[a mean-field microkinetic model on r2SCAN+rVV10//rev-vdW-DF2 (worse than guessing on published processes)] Cu thermal ALD on the Cu(111) surface with Cu(acac)2 as the precursor and HCHO as the co-reactant, doses: 10 Pa for 2 s then 100 Pa for 10 s, with 5 s purges, acac: acetylacetonate (remark: this model missed its lab check; the precursor already loosens a ligand as it lands; the model has no sink for the precursor's carbon, so any that stays limits growth; self-limited growth, with solid C favoured): net Cu growth per cycle (300 °C) = 3.0 atoms/nm²